- Sn2(BF4)F3 [#156]: HSE06 hybrid DFT calculated band gap 5.07 eV
- Hg3Al2S2Br4 [#2]: r²SCAN+rVV10 calculated band gap 2.53 eV
- Li2VO2N [#15]: HSE06 hybrid DFT calculated band gap 2.77 eV
- PbBeF4 [#88]: r2SCAN meta-GGA calculated band gap 5.86 eV
- BaPb2Bi2Sb2 [#166]: r2SCAN meta-GGA calculated band gap 0.00 eV
- Ga4As3SCl [Pmn21]: DD-RSH-CAM with spin-orbit coupling calculated band gap 1.81 eV
- KCuO [Cmcm]: HSE06 hybrid DFT calculated band gap 2.38 eV
- CuNbCl6 [#146]: HSE06 hybrid DFT calculated band gap 1.84 eV
- RbGaBr3 [#14]: r²SCAN+rVV10 calculated band gap 3.71 eV
- NaLiW2N2F8 [#1]: r2SCAN meta-GGA calculated band gap 2.86 eV
- OsZn2H6 [#225]: r²SCAN+rVV10 calculated band gap 2.43 eV
- K(NH3)2NH2 [#20]: r²SCAN+D3 calculated band gap 3.08 eV
- K2Al2Sb2O7 [#164]: HSE06 hybrid DFT calculated band gap 4.59 eV
- Bi(BF4)F2 [#8]: r²SCAN+rVV10 calculated band gap 5.77 eV
- HgI2 [I-42d]: HSE06 hybrid DFT calculated band gap 2.35 eV; vs observed: HgI2 (α, tetragonal): band gap = 2.13 eV (direct)
- Na2TlSbSe3 [#198]: r²SCAN+rVV10 calculated band gap 1.36 eV